Simulation summary

crystal & space group & functional & superconducting T_c for a Coulomb pseudopotential of 0.10 [K] & superconducting T_c for a Coulomb pseudopotential of 0.16 [K] \\
\hline
cubic Sc3MgO & Pm-3m & r²SCAN & 0.00 & 0.00 \\